{"compound": "NbCdI4", "space_group": "No. 12", "method": "r2SCAN+D3(BJ)", "electronic DOS in a window of about ±0.2 eV centered on the Fermi energy [states/eV per atom]": 0.765}
{"compound": "HfNiSi2", "space_group": "Pmn21", "method": "TM", "electronic DOS in a window of about ±0.2 eV centered on the Fermi energy [states/eV per atom]": 0.281}
{"compound": "TaWV2P4", "space_group": "Fmm2", "method": "r2SCAN meta-GGA", "electronic DOS in a window of about ±0.2 eV centered on the Fermi energy [states/eV per atom]": 0.404}
{"compound": "Ti2IrN", "space_group": "R-3m", "method": "rev-vdW-DF2", "electronic DOS in a window of about ±0.2 eV centered on the Fermi energy [states/eV per atom]": 0.718, "Fermi velocity averaged over the Fermi surface [10⁵ m/s]": 3.693}